DFT results

Compound & Symmetry & System & Method & Remark & Total magnetic moment per cell [Bohr magnetons] \\
\hline
ordered Mg₀.₂₅Cd₀.₇₅Te & Pm & V_{Cd}⁰ (site 3 of 3), 32 atoms/cell & HSE06 hybrid DFT & doubtful & 2 \\